{"formula": "Ba₂ThAg₂Se₅(100)", "sg": "C2/m, #12", "case": "film thickness 6.3 Å", "xc": "PBEsol", "electron affinity [eV]": 3.2}
{"formula": "Pd₅Au(100)", "sg": "C2/m, #12", "case": "film thickness 4.5 Å", "xc": "PBEsol", "density of states within about 0.2 eV of the Fermi level [states/eV per atom]": 2.071}